Calculated properties

* wolframite InTaO4 in P2/c, temperature: 300, grain: 20, mass of: In, mass: 24.3: Boltzmann equation in r2SCAN, with In's mass set to 24.3 orientationally averaged lattice thermal conductivity κ_lat with boundary scattering in 20 nm grains and the mass of one element changed (r²SCAN-BTE, T = 300 K) 4.63 W/m·K